When Ti3Nb3Al2C4 (space group P-3m1, trigonal) is calculated with DFT (PBEsol), the ρ is 5.670 g/cc, the avg. NN distance rNN is 2.248 Å, the unit-cell parameter a is 3.083 Å, the unit-cell edge length c is 18.66 Å and the average Nb-site bond length (first coordination sphere) is 2.187 Å.